DFT results

Task: estimate the DFT-PBEsol result for BaCuPO4 (space group I-4).
Answer: lowest zone-centre optic mode frequency (negative when imaginary) -79.02 1/cm